Computed values

r2SCAN+rVV10 run on C₆H₆CuN₂O₄ [C2/c] finished: root-mean-square displacement of hydrogen atoms along a at 298 K = 0.221 Å, rms vibrational amplitude of H in the b direction at 298 K = 0.179 Å, root mean square atomic displacement (H, ∥ c, 298 K) = 0.242 Å
r2SCAN run on Ba₂YAg₅S₆ [C2/m] finished: root-mean-square displacement of yttrium atoms along a at 298 K = 0.093 Å, rms vibrational amplitude of Y in the b direction at 298 K = 0.090 Å, root mean square atomic displacement (Y, ∥ c, 298 K) = 0.095 Å, root-mean-square displacement of sulfur atoms along a at 298 K = 0.105 Å, rms vibrational amplitude of S in the b direction at 298 K = 0.105 Å, root mean square atomic displacement (S, ∥ c, 298 K) = 0.104 Å
r2SCAN+rVV10 run on TlHoS₂ [R3̄m] finished: root mean square atomic displacement (Tl, ∥ c, 298 K) = 0.156 Å, rms vibrational amplitude of thallium in a direction perpendicular to c at 298 K = 0.143 Å, root mean square atomic displacement (Ho, ∥ c, 298 K) = 0.098 Å, rms vibrational amplitude of holmium in a direction perpendicular to c at 298 K = 0.081 Å, root mean square atomic displacement (S, ∥ c, 298 K) = 0.095 Å, rms vibrational amplitude of sulfur in a direction perpendicular to c at 298 K = 0.092 Å
r2SCAN run on BaUO₂(PO₄)F [P2₁/c] finished: root-mean-square displacement of barium atoms along a at 298 K = 0.131 Å, rms vibrational amplitude of Ba in the b direction at 298 K = 0.108 Å, root mean square atomic displacement (Ba, ∥ c, 298 K) = 0.112 Å, root-mean-square displacement of uranium atoms along a at 298 K = 0.069 Å, rms vibrational amplitude of U in the b direction at 298 K = 0.073 Å, root mean square atomic displacement (U, ∥ c, 298 K) = 0.091 Å
r2SCAN+rVV10 run on TlAgThSe₃ [Cmcm] finished: root-mean-square displacement of thallium atoms along a at 298 K = 0.166 Å, rms vibrational amplitude of Tl in the b direction at 298 K = 0.155 Å, root mean square atomic displacement (Tl, ∥ c, 298 K) = 0.257 Å, root-mean-square displacement of silver atoms along a at 298 K = 0.134 Å, rms vibrational amplitude of Ag in the b direction at 298 K = 0.169 Å, root mean square atomic displacement (Ag, ∥ c, 298 K) = 0.112 Å
r2SCAN run on Cu2Al2TeS3 [C2] finished: root-mean-square displacement of copper atoms along a at 298 K = 0.120 Å, rms vibrational amplitude of Cu in the b direction at 298 K = 0.127 Å, root mean square atomic displacement (Cu, ∥ c, 298 K) = 0.125 Å, root-mean-square displacement of aluminum atoms along a at 298 K = 0.091 Å, rms vibrational amplitude of Al in the b direction at 298 K = 0.092 Å, root mean square atomic displacement (Al, ∥ c, 298 K) = 0.096 Å
r2SCAN run on Cu₂MnGaSe₄ [I4̄2m] finished: root mean square atomic displacement (Se, ∥ c, 298 K) = 0.107 Å, rms vibrational amplitude of selenium in a direction perpendicular to c at 298 K = 0.107 Å
r2SCAN run on Sr₆GaRu₂O₁₂ [C2/m] finished: root-mean-square displacement of strontium atoms along a at 298 K = 0.086 Å, rms vibrational amplitude of Sr in the b direction at 298 K = 0.086 Å, root mean square atomic displacement (Sr, ∥ c, 298 K) = 0.070 Å, root-mean-square displacement of gallium atoms along a at 298 K = 0.060 Å, rms vibrational amplitude of Ga in the b direction at 298 K = 0.059 Å, root mean square atomic displacement (Ga, ∥ c, 298 K) = 0.064 Å
r2SCAN+rVV10 run on Li2CaBr4 [C2/m] finished: root-mean-square displacement of lithium atoms along a at 298 K = 0.204 Å, rms vibrational amplitude of Li in the b direction at 298 K = 0.182 Å, root mean square atomic displacement (Li, ∥ c, 298 K) = 0.188 Å, root-mean-square displacement of calcium atoms along a at 298 K = 0.161 Å, rms vibrational amplitude of Ca in the b direction at 298 K = 0.128 Å, root mean square atomic displacement (Ca, ∥ c, 298 K) = 0.164 Å
r2SCAN run on Sc₂Zr₃Fe₂ [C2/m] finished: root-mean-square displacement of scandium atoms along a at 298 K = 0.093 Å, rms vibrational amplitude of Sc in the b direction at 298 K = 0.090 Å, root mean square atomic displacement (Sc, ∥ c, 298 K) = 0.097 Å, root-mean-square displacement of zirconium atoms along a at 298 K = 0.087 Å, rms vibrational amplitude of Zr in the b direction at 298 K = 0.083 Å, root mean square atomic displacement (Zr, ∥ c, 298 K) = 0.088 Å
r2SCAN run on GdScSi [I4/mmm] finished: root mean square atomic displacement (Gd, ∥ c, 298 K) = 0.073 Å, rms vibrational amplitude of gadolinium in a direction perpendicular to c at 298 K = 0.084 Å, root mean square atomic displacement (Sc, ∥ c, 298 K) = 0.098 Å, rms vibrational amplitude of scandium in a direction perpendicular to c at 298 K = 0.084 Å, root mean square atomic displacement (Si, ∥ c, 298 K) = 0.079 Å, rms vibrational amplitude of silicon in a direction perpendicular to c at 298 K = 0.084 Å
r2SCAN run on MgCrO₄ [Cmcm] finished: root-mean-square displacement of oxygen atoms along a at 298 K = 0.091 Å, rms vibrational amplitude of O in the b direction at 298 K = 0.095 Å, root mean square atomic displacement (O, ∥ c, 298 K) = 0.096 Å
r2SCAN run on Y₃RuO₇ [C222₁] finished: root-mean-square displacement of yttrium atoms along a at 298 K = 0.084 Å, rms vibrational amplitude of Y in the b direction at 298 K = 0.070 Å, root mean square atomic displacement (Y, ∥ c, 298 K) = 0.064 Å, root-mean-square displacement of ruthenium atoms along a at 298 K = 0.060 Å, rms vibrational amplitude of Ru in the b direction at 298 K = 0.053 Å, root mean square atomic displacement (Ru, ∥ c, 298 K) = 0.051 Å
r2SCAN run on Nd3Si2O8Cl [Pnma] finished: root-mean-square displacement of neodymium atoms along a at 298 K = 0.065 Å, rms vibrational amplitude of Nd in the b direction at 298 K = 0.069 Å, root mean square atomic displacement (Nd, ∥ c, 298 K) = 0.066 Å, root-mean-square displacement of silicon atoms along a at 298 K = 0.066 Å, rms vibrational amplitude of Si in the b direction at 298 K = 0.066 Å, root mean square atomic displacement (Si, ∥ c, 298 K) = 0.059 Å
r2SCAN+rVV10 run on Mn₂TaS₆ [C2/m] finished: root-mean-square displacement of sulfur atoms along a at 298 K = 0.108 Å, rms vibrational amplitude of S in the b direction at 298 K = 0.098 Å, root mean square atomic displacement (S, ∥ c, 298 K) = 0.125 Å
r2SCAN+U run on paramontroseite VO2 [Pnma] finished: root-mean-square displacement of vanadium atoms along a at 298 K = 0.064 Å, rms vibrational amplitude of V in the b direction at 298 K = 0.063 Å, root mean square atomic displacement (V, ∥ c, 298 K) = 0.072 Å, root-mean-square displacement of oxygen atoms along a at 298 K = 0.072 Å, rms vibrational amplitude of O in the b direction at 298 K = 0.070 Å, root mean square atomic displacement (O, ∥ c, 298 K) = 0.079 Å